Computed values

1. Ta2S (Pbcm), (001) surface: DFT (LDA) specific surface energy 1.00 J/m2
2. Al₁₂Pb (I4/mmm, #139), (321) surface: DFT (r2SCAN) (remark: perhaps lowered by a distortion) specific surface energy 0.84 J/m2